{"formula": "cubic Co₂AlGa₃", "sg": "Pn3̄m", "xc": "r2SCAN", "cell volume per atom [A^3/atom]": 14.6}
{"formula": "monoclinic Co₇Ge₃", "sg": "C2/m", "xc": "PBEsol", "cell volume per atom [A^3/atom]": 11.0}
{"formula": "orthorhombic NbMoW₂", "sg": "Imm2", "xc": "PBEsol", "cell volume per atom [A^3/atom]": 16.0}
{"formula": "triclinic ZrO₂I₂", "sg": "P1̄", "xc": "rev-vdW-DF2", "remark": "doubtful: it relaxed to a cell whose proportions differ from the given one's by over 8%", "cell volume per atom [A^3/atom]": 26.4}
{"formula": "orthorhombic SrPbCa₂Zn₂S₆", "sg": "Amm2", "xc": "PBEsol", "cell volume per atom [A^3/atom]": 22.5}
{"formula": "VW2Cr3", "sg": "P4/mmm", "xc": "r2SCAN", "cell volume per atom [A^3/atom]": 13.2}
{"formula": "FePd6Au5", "sg": "Cmmm", "xc": "SevenNet-0 (machine-learned potential)", "cell volume per atom [A^3/atom]": 16.3}
{"formula": "Zr4Pd3PtIn8", "sg": "I4/mmm", "xc": "r2SCAN", "cell volume per atom [A^3/atom]": 19.7}
{"formula": "monoclinic Mg₃CdSn₂O₈", "sg": "Pm", "xc": "HSE06", "cell volume per atom [A^3/atom]": 11.6}
{"formula": "monoclinic FeCo₄Ni₈", "sg": "C2/m", "xc": "EAM (force field)", "cell volume per atom [A^3/atom]": 11.0}
{"formula": "orthorhombic MgScPt", "sg": "Pnma", "xc": "PET-MAD-S 1.6 (machine-learned potential)", "cell volume per atom [A^3/atom]": 18.9}
{"formula": "Cd2Hg2ZnSe4S", "sg": "Cm", "xc": "Stillinger-Weber (force field)", "cell volume per atom [A^3/atom]": 26.2}